Calculated properties

When a complex of a C dopant on an O site and H at an interstitial site in hafnium oxide [Pca2_1, orthorhombic] (charge 0, spin 1/2, on the O site with 3 Hf at a mean 2.10 Å, about C1 symmetry, nucleus: O with 3 Hf at 2.04 to 2.19 Å, 2.62 Å from the atom with the most spin) is calculated with r2SCAN on HSE06 geometries (remark: this charge is never the stable one; the electron may be partly the host's own; in a test radical the isotropic part was over 25% off the all-electron value), the isotropic hyperfine interaction with the oxygen-17 nucleus is -24.0 MHz and the ¹⁷O anisotropic HFCC A_aniso (A∥ = A_iso + 2A_aniso) is -9.77 MHz.